Calculated properties

| crystal | case | theory | remark | result |
|---|---|---|---|---|
| AlCl3* on Al–Ni-terminated NiAl(110) with 3.7 preadsorbed Cp groups per nm² | periodic surface cell of 1.64 square nanometres | rev-vdW-DF2 | an adsorbed state may be short-lived | largest Al-Cl bond length inside the adsorbate 2.14 angstrom |
| surface reaction Si3H8* + F* ⟶ SiH3SiH2SiH2* + HF* over Si-terminated TaSi2(10-12) with 15.7 nm⁻² of preadsorbed F | periodic surface cell of 1.53 square nanometres | optB88-vdW//rev-vdW-DF2 | the same calculation in rev-vdW-DF2 missed its lab check on clean surfaces' barriers; the layer has a lower arrangement that the search missed; the barrier may be far too high, as the path may not begin at the reactant's lowest pose; the surface itself rearranges; the layer rearranges into a higher form than its reference, and a lower one may exist; the search may have missed a lower arrangement of the layer; may include a further rebuilding of the surface; the clean surface was searched harder than the layer; it binds differently on the clean surface; the clean surface's value is doubtful | coverage-induced shift of the transition-state energy from its clean-surface value, both relative to the gas phase 1.31 eV |